[PBEsol] hexagonal Ti₆AlSiC₄ (P6̄m2), boron replacing carbon (B_C) (site 1 of 2), 1 in 16: substitution energy = 1.39 eV
[r2SCAN] rhombohedral Ge₇Si₅ (R3), phosphorus replacing silicon (P_Si) (site 1 of 5), 1 in 10: substitution energy = 0.49 eV
[revPBE] Hf8Al3Ge (P422), In substituting for Al (site 2 of 3), 1 in 6 (remark: doubtful: it includes the strain energy of another functional's geometry): substitution energy = 1.19 eV
[PBEsol] Zr₂InC MAX phase, zinc replacing indium (Zn_In), 1 in 8: substitution energy = 1.04 eV
[PET-MAD-S 1.6 (machine-learned potential)] orthorhombic B₅P₃As₂ (Imm2), sulfur replacing phosphorus (S_P) (site 2 of 2), 1 in 9: substitution energy = 0.64 eV
[PBE] hexagonal IrCuAl₂ (P6₃mc), gold replacing iridium (Au_Ir), 1 in 8 (remark: doubtful: it includes the strain energy of another functional's geometry): substitution energy = 0.53 eV
[PBEsol] hexagonal Ge₃Si₃N₈ (P6̄), indium replacing silicon (In_Si), 1 in 6: substitution energy = 5.58 eV
[PBE+D3(BJ)] In2Ga2Se3Te (P3m1), As substituting for Se (site 3 of 3), 1 in 12 (remark: doubtful): substitution energy = 1.42 eV
[PBE] wurtzite GaAs, aluminum replacing gallium (Al_Ga), 1 in 24 (remark: doubtful): substitution energy = -0.27 eV
[r2SCAN] FeB-type TiSi (Pnma), indium replacing silicon (In_Si), 1 in 16 (remark: doubtful: it includes the strain energy of another functional's geometry): substitution energy = 2.23 eV
[PBE] LaYAl2O6 (R32), Sc substituting for Y, 1 in 4: substitution energy = 1.13 eV
[LDA] W3MoO12 (P4), Ta substituting for W (site 3 of 3), 1 in 6 (remark: doubtful: it includes the strain energy of another functional's geometry): substitution energy = -0.05 eV